| formula | system | method | remark | result |
|---|---|---|---|---|
| amorphous Ga-Zn oxide (Ga:Zn = 2:1) | Ga atom (with a share of the trapped electrons; neighbours O at 1.85, 1.88 and 1.93 Å; nearest metal Ga at 2.64 Å; 1.61 Å from the defect) at an O vacancy (charge 0; the missing O was bonded to 3 Ga; nearest metals Ga at 1.4 Å, Ga at 1.6 Å, Ga at 2.3 Å, Zn at 3.2 Å and Ga at 3.3 Å) | r2SCAN meta-GGA | a learned potential made the glass | defect-induced increase in the s-electron population of the atom's sphere 0.05 |
| an antiparallel bilayer of SnSe2 in AbC AcB stacking | sites lettered from the bottom, anions in capitals | optB86b-vdW | not checked against measurements | potential step (top vacuum minus bottom vacuum) 30.0 mV; rigid-layer shear (C) mode frequency 18.4 cm-1; rigid-layer compressional mode frequency 26.9 cm-1; V$_{top}$ − V$_{bottom}$ (mean electrostatic potential at each layer's atoms) 34.7 mV |